First-principles data

- MgSn5O6 (P4mm), -1% biaxial strain in the (001) plane: r²SCAN harmonic mean of the directional hole effective masses 1.210 m_0
- ordered Ba₀.₅Sr₀.₅Nb₂O₆ (P2/m), +1.2% (100) biaxial strain: r²SCAN (remark: doubtful) harmonic mean of the directional hole effective masses 1.775 m_0
- SiP2O6F2 (P-3), +1.5% biaxial strain in the (0001) plane: LDA (remark: doubtful) harmonic mean of the directional hole effective masses 2.634 m_0
- HfS₇SeSn₃ (R3m): rSCAN (remark: doubtful) harmonic mean of the directional hole effective masses 1.171 m_0
- IrKS₂ (R-3m): LDA (VWN) harmonic mean of the directional hole effective masses 0.851 m_0
- CH₄N₂S (P2₁2₁2): r2SCAN+D3(BJ) (remark: doubtful) harmonic mean of the directional hole effective masses 1.770 m_0
- Ba₃O₄Zn (R-3c): AM05 harmonic mean of the directional hole effective masses 1.004 m_0
- BaO₆SrVY (I-4), using the BaSrYTaO₆ cell parameters: r²SCAN (remark: doubtful) harmonic mean of the directional hole effective masses 1.850 m_0
- ordered Mg₀.₁₂₅Cd₀.₅Zn₀.₃₇₅S (P3m1), under uniaxial strain of +0.8% in the [0001] direction: GGA-PBEsol harmonic mean of the directional hole effective masses 0.463 m_0, energy difference ΔE with respect to the unstrained lattice 0.328 meV atom⁻¹, uniaxial tensile stress (negative in compression) 0.691 GPa
- BeCu2GeS4 (Aem2): r²SCAN (remark: doubtful) harmonic mean of the directional hole effective masses 0.833 m_0
- GeSi₁₃ (Cm), under an applied pressure of 1 GPa: LDA harmonic mean of the directional hole effective masses 0.218 m_0
- C₆N₆Na₂Pt (P-31m): r²SCAN (remark: doubtful) harmonic mean of the directional hole effective masses 3.117 m_0
- PbMgSe2 (Pmmn): r2SCAN+rVV10 harmonic mean of the directional hole effective masses 0.233 m_0, shear modulus (VRH average) 12.16 GPa, E_Hill 31.45 GPa, polycrystalline Poisson's ratio ν (Hill average) 0.293
- BaHSb (P1), +1.5% (010) biaxial strain: r²SCAN harmonic mean of the directional hole effective masses 0.569 m_0
- wurtzite AlN: GGA-PBEsol harmonic mean of the directional hole effective masses 0.680 m_0
- Hg₂Pb₃S₄Se (I-4m2): r²SCAN harmonic mean of the directional hole effective masses 0.845 m_0